HSE06 on r²SCAN geometries (VASP) gives In on Si's site at the quadruple Shockley stacking fault (4,4) on (0001) in SiC in P63mc (4H polytype, Zhdanov numbers counted towards the Si face, charge -1, relative to its hexagonal site in the bulk on the polar fault's lower-energy side) (remark: not checked against measurements; uncertain by about 0.01 eV from the potential step across the fault) a relative energy of the site in a hexagonally stacked layer 0.9 Å from the fault centre towards the anion-terminated face of 0.124 eV and a relative energy of the site with local cubic stacking 1.6 Å from the fault midplane on the cation-face side of 0.173 eV.
PBEsol on rescaled r²SCAN geometries (VASP) gives Fe in an interstitial site at the coherent twin boundary with (111) twin plane in Ge (germanium) in No. 227 (defect charge 0, most favorable bulk site taken as zero) (remark: not checked against measurements) a site energy at 0.0 Å from the fault center with 6 Ge neighbors of -0.173 eV.
HSE06 on r²SCAN geometries (VASP) gives Se_As at the (111) extrinsic stacking fault in GaAs (gallium arsenide) in No. 216 (charge state +1, relative to its bulk site on the lower-energy side of the polar fault) (remark: not checked against measurements; uncertain by about 0.005 eV from the potential step across the fault) a relative energy of the site with local cubic stacking 1.2 Å from the fault midplane on the cation-face side of -0.003 eV, a relative energy of the site in a hexagonally stacked layer 2.0 Å from the fault centre towards the anion-terminated face of -0.021 eV and an E_site at d = 4.5 Å from the fault center (cation-face side, hexagonal layer) of -0.022 eV.